First-principles data

* CuAu-ordered CuInS2 [P-4m2, #115]: HSE06 wavenumber of the lowest-lying optical phonon at the Brillouin zone centre (negative if imaginary) 68.62 1/cm
* cubic TaRh2In [Fm-3m, #225]: OFR2 mean atomic volume 16.0 Å3/atom